formula, symmetry, experiment, theory, D_calc [g/cc], energy relative to the most stable decomposition products [meV atom⁻¹], cohesive energy per atom [eV atom⁻¹]
half-Heusler LiZnSb, -, "LiZnSb (GaGeLi type, P63mc): density 5.222 g/cm³", DFT-r2SCAN, 5.05, 6, 2.31
K2GeO3, "Cmc2_1, #36", K2GeO3 (phase not stated): density 3.4 g/cm³ (294.65 K), DFT-r2SCAN, 3.05, 15, 4.27